Simulation summary

At the rev-vdW-DF2 level, the dissociation of adsorbed SiI₃CH₃ into adsorbed SiI₂CH₃ and I on Mo/Si-terminated tetragonal MoSi₂(110) (remark: not checked against measurements) shows a reaction energy with each species adsorbed separately of -0.71 eV.

At the r2SCAN+rVV10//rev-vdW-DF2 level, the dissociation of adsorbed CH₃CH₂I into adsorbed CH₃CHI and H on CO-precovered Ir(111) (7.8 CO per nm²) (slab area 1.03 × 10⁻¹⁴ cm² per cell) (remark: not checked against measurements; the layer rearranges into a higher form than its reference, and a lower one may exist; an adsorbed state may be short-lived) shows a reaction energy with each species adsorbed separately of 0.24 eV.